* free-standing (112) slab of tetragonal (P42/nmc) Hf0.5Zr0.5O2 with 7 cation layers, bare slab with cations ordered in alternating Hf and Zr planes, Miller indices for a 3.6 × 3.6 × 5.2 Å cell: one-shot HSE06 on r2SCAN+rVV10 orbitals and geometries (remark: not checked against measurements; the film left that phase as it relaxed, and what it became depends on the search) excess energy per surface area (mean of both faces, relative to the crystal) 1.478 J/m², energy relative to the bulk monoclinic (P21/c) phase 609.3 meV per cation
* a free-standing (001) film of 6 cation layers cut from polar orthorhombic (Pca21) ZrO2, polar axis c, with 2 × (O replaced by 2 F) on each face per 27 Å² cell, faces named by its polarization as cut: r2SCAN+rVV10 (remark: not checked against measurements; the film left that phase as it relaxed, and what it became depends on the search) excess energy per surface area (mean of both faces, relative to the crystal and free HF and H2O at 0 K) -1.419 J/m², energy relative to the bulk monoclinic (P21/c) phase and free HF and H2O at 0 K -359.2 meV per cation, vacuum level at the polarization's positive face minus that at its negative face 0.00 eV
* a free-standing (001) film of 6 cation layers cut from tetragonal (P42/nmc) HfO2, indexed on a 3.6 × 3.6 × 5.2 Å cell, in-plane lattice relaxed, with areas as cut, bare: one-shot HSE06 on r2SCAN+rVV10 orbitals and geometries (remark: not checked against measurements; the film left that phase as it relaxed, and what it became depends on the search) excess energy per surface area (mean of both faces, relative to the crystal) 0.778 J/m², energy relative to the bulk monoclinic (P21/c) phase 361.3 meV per cation